First-principles data

formula, symmetry, theory, result
Ge1 Pt1 Zr1, No. 186, PBEsol, elastic stiffness coefficient c33 202.5 GPa; elastic stiffness coefficient c44 74.28 GPa; (ρλ)_avg over directions 40.10 10⁻¹⁶ Ω m²; ab-plane ρ × λ 39.19 10⁻¹⁶ Ω m²; ρλ along the c-axis 42.05 10⁻¹⁶ Ω m²; Voigt-Reuss-Hill Poisson ratio ν_VRH 0.311
Sb2AlP2As, P-3m1, r2SCAN, elastic stiffness coefficient c33 137.9 GPa; elastic stiffness coefficient c44 60.22 GPa; Voigt-Reuss-Hill Poisson ratio ν_VRH 0.275; longitudinal wave velocity of the polycrystalline aggregate 5.166 km/s; transverse wave speed cT in a polycrystalline solid 2.877 km/s; Debye characteristic temperature from elastic data 346.6 K
Al2 Cu3 O6 Sc1, No. 164, PBEsol, elastic stiffness coefficient c33 510.5 GPa; elastic stiffness coefficient c44 30.52 GPa; Voigt-Reuss-Hill Poisson ratio ν_VRH 0.329; longitudinal wave velocity of the polycrystalline aggregate 7.130 km/s; transverse wave speed cT in a polycrystalline solid 3.602 km/s; Debye characteristic temperature from elastic data 544.3 K
Ti6Si2C, P-62m, PBEsol, elastic stiffness coefficient c33 287.6 GPa; elastic stiffness coefficient c44 130.4 GPa; Voigt-Reuss-Hill Poisson ratio ν_VRH 0.219; longitudinal wave velocity of the polycrystalline aggregate 8.327 km/s; transverse wave speed cT in a polycrystalline solid 4.995 km/s; Debye characteristic temperature from elastic data 685.9 K